Computed values

Q: What does HSE06 on r2SCAN geometries give for an O atom (bonded to 1 In, 1 Ga and 1 Zn; 3.76 Å from the defect) at an O vacancy (charge +2; the missing O was bonded to 1 In and 2 Zn; nearest metals Zn at 2.6 Å, Zn at 2.7 Å, In at 3.1 Å, Zn at 3.5 Å and Ga at 3.6 Å) in amorphous InGaZnO4 (cooled at 270 K/ps) (remark: such values missed their lab check; a learned potential made the glass; includes a lasting rearrangement of the glass)?
A: The ¹⁷O quadrupole coupling C_Q (eQV_zz/h) is 4.06 MHz.

Task: estimate the HSE06 on r2SCAN geometries result for an O atom (bonded to 4 Zn; 3.03 Å from the defect) at an O vacancy holding one H (charge -1; as H on metal; the missing O was bonded to 1 In and 3 Zn; nearest metals Zn at 1.8 Å, Zn at 2.2 Å, In at 2.3 Å, Zn at 2.5 Å and Zn at 3.1 Å) in amorphous indium zinc oxide with an atomic In:Zn ratio of 1:5 (remark: such values missed their lab check; a learned potential made the glass; it may ionize in a larger cell; metals trap two of the electrons, and in HSE06 such forms are almost never as stable as charge +1).
Answer: ¹⁷O quadrupole coupling C_Q (eQV_zz/h) 2.42 MHz

Q: What does LAK on r2SCAN geometries give for an O atom (bonded to 3 In and 1 Ga; 3.26 Å from the defect) at interstitial H (charge -1; as a hydroxyl; nearest metals Zn at 2.3 Å, In at 2.6 Å, Ga at 2.7 Å, In at 2.8 Å and Ga at 2.8 Å) in amorphous 1:1:4 indium-gallium-zinc oxide (remark: such values missed their lab check; a learned potential made the glass; it may ionize in a larger cell; metals trap two of the electrons, and in HSE06 such forms are almost never as stable as charge +1)?
A: The ¹⁷O quadrupole coupling C_Q (eQV_zz/h) is -1.83 MHz.

Task: estimate the DFT-r2SCAN result for an O atom (bonded to 3 In and 1 Zn; 3.73 Å from the defect) at an O vacancy (charge +2; the missing O was bonded to 1 In and 3 Zn; nearest metals Zn at 2.2 Å, Zn at 2.6 Å, In at 2.7 Å, Zn at 2.7 Å and Zn at 3.3 Å) in amorphous 3:1:1 indium-gallium-zinc oxide (remark: such values missed their lab check; a learned potential made the glass).
Answer: ¹⁷O quadrupole coupling C_Q (eQV_zz/h) 2.83 MHz and EFG asymmetry parameter η 0.51